DFT results

formula	symmetry	method	result
La5Ru2Sn	I4/mcm	r2SCAN	colour CIELAB (L*) 81; colour CIELAB (a*) -1; colour CIELAB (b*) 1; colour CIELAB (C*) 2
rhombohedral Rh4GaGe3	R3	r2SCAN	states at the Fermi level 0.61 per eV per atom
tetragonal Zr4RhCd	P4/mmm	r2SCAN	permittivity at 633 nm (ε1) 2.4; permittivity at 633 nm (ε2) 27
LaCu3Ga2	Cmmm	r2SCAN	shear modulus 51.0 GPa; Young's modulus 131 GPa; Poisson ratio 0.29; density 7.81 g/cm³; hydrostatic bulk modulus 102 GPa; universal anisotropy index 0.20
orthorhombic CsRb2GaAs2	Ibam	r²SCAN+rVV10	electron mass (along a) 0.18 m_e; electron mass (along b) 0.19 m_e; electron mass (along c) 0.20 m_e
orthorhombic Pd7Au3Zn2	Fmmm	r2SCAN	mean interband ε2 from 800 to 2500 nm 36
YSc2Au	Immm	r2SCAN	electrons per atom (filled shells, Y 4d) 2.2; band centre from the Fermi level (filled shells, Y 4d) -1.70 eV; electrons per atom (filled shells, Sc 3d) 1.8; band centre from the Fermi level (filled shells, Sc 3d) -1.00 eV; electrons per atom (filled shells, Au 5d) 9.5; band centre from the Fermi level (filled shells, Au 5d) -5.24 eV
Nb5Al3	I4/mcm	r2SCAN	states at the Fermi level per eV per atom of its element (Nb 4d) 0.73; states at the Fermi level per eV per atom of its element (Al 3p) 0.15